DFT results

compound & space group & case & functional & result \\
\hline
Sn$_{7}$C$_{3}$ & Imm2 & - & r²SCAN & density of states within about 0.2 eV of the Fermi level 0.214 states/eV per atom \\
BaCu$_{2}$Al & R-3m & uniaxially strained by +2.25% along [0001] & optB86b-vdW & density of states within about 0.2 eV of the Fermi level 0.516 states/eV per atom; mean Fermi velocity 5.757 10⁵ m/s \\
GeSi$_{8}$C & R3m & at 8 gigapascals & GFN1-xTB (tight binding) & density of states within about 0.2 eV of the Fermi level 0.068 states/eV per atom \\
ZrVC & P2$_{1}$/m & - & r²SCAN & density of states within about 0.2 eV of the Fermi level 0.784 states/eV per atom; Drude plasma energy (mean over directions) 3.040 eV; resistivity times mean free path, ρλ (mean over directions) 14.57 10⁻¹⁶ Ω m² \\
Zr6In2N & Fm-3m & - & GGA-PBEsol & density of states within about 0.2 eV of the Fermi level 1.157 states/eV per atom; shear modulus (Hill average) 25.60 GPa; Young's modulus (Hill average) 71.80 GPa; elastic constant C11 133.9 GPa; elastic constant C12 117.0 GPa; elastic constant C44 51.48 GPa \\
NbSiAs & P4/nmm & - & HSE & density of states within about 0.2 eV of the Fermi level 0.189 states/eV per atom \\
Au$_{2}$SnIn & Fm-3m & - & r²SCAN & density of states within about 0.2 eV of the Fermi level 0.420 states/eV per atom; mean Fermi velocity 11.80 10⁵ m/s \\
CoNi$_{2}$ & I4/mmm & +1% biaxial strain in (001), no Poisson relaxation & r²SCAN & density of states within about 0.2 eV of the Fermi level 0.846 states/eV per atom; mean Fermi velocity 3.826 10⁵ m/s; spin polarisation near the Fermi level -63.46 %; largest spin moment on one atom 1.992 μB; energy relative to the unstrained cell 3.319 meV/atom; mean in-plane stress, positive in tension 4.728 GPa \\